First-principles data

PBEsol gives orthorhombic FeBiI (space group Pmn2$_1$) (-2.25% uniaxial strain along [001]) a longest distance from Bi to its first shell of neighbours of 2.659 Å.
PBE+D3(BJ) predicts that monoclinic Bi$_2$Sb$_2$Se$_3$Te$_3$ (space group Pm) (-0.5% biaxial strain in the (001) plane) has a longest distance from Bi to its first shell of neighbours of 3.150 Å and a strain normal to the (001) plane of 0.569 %.
PBE+D3(BJ) gives Zn3Bi2S2Cl8 (space group C2/m) (-1% biaxial strain in the (001) plane) a longest distance from Bi to its first shell of neighbours of 3.063 Å and a strain normal to the (001) plane of 0.902 %.
PBEsol gives Ni3Sn2Bi2 (space group Cm) (at 9 GPa) a longest distance from Bi to its first shell of neighbours of 2.733 Å and a change in volume of -7.145 %.
PBE+D3(BJ) predicts that Bi4S3Te3 (space group Cm) (+1.6% biaxial strain in the (100) plane) has a longest distance from Bi to its first shell of neighbours of 3.257 Å and a strain normal to the (100) plane of -1.842 %.
PBE+D3(BJ) gives monoclinic LiBi$_8$InTe$_{14}$ (space group P2/m) (-1.5% uniaxial strain along [010]) a longest distance from Bi to its first shell of neighbours of 3.296 Å and a mean transverse strain of 0.477 %.
PBE predicts that In3PAsBi (space group Pm) (+0.8% biaxial strain in the (001) plane) has a longest distance from Bi to its first shell of neighbours of 2.915 Å and a strain normal to the (001) plane of -0.469 %.
LDA gives orthorhombic bismuth nickelate a longest distance from Bi to its first shell of neighbours of 2.564 Å.
PBE gives orthorhombic AgInBi$_2$ (space group Immm) (-1% biaxial strain in the (001) plane) a longest distance from Bi to its first shell of neighbours of 3.505 Å and a strain normal to the (001) plane of 1.375 %.
r2SCAN gives monoclinic Bi$_4$AsO$_4$I (space group C2/m) (-0.75% uniaxial strain along [001]) a longest distance from Bi to its first shell of neighbours of 2.451 Å and a mean transverse strain of 0.162 %.
PBE+D3(BJ) gives orthorhombic bismuth(III) selenide (Bi$_2$Se$_3$) (space group Pnma) (-4.5% biaxial strain in the (010) plane) a longest distance from Bi to its first shell of neighbours of 3.330 Å and a strain normal to the (010) plane of 4.077 %.
r2SCAN predicts that monoclinic bismuth sodium titanate (NaBiTi$_2$O$_6$) (space group C2/m) (+1% biaxial strain in the (100) plane) has a longest distance from Bi to its first shell of neighbours of 2.375 Å and a strain normal to the (100) plane of -0.849 %.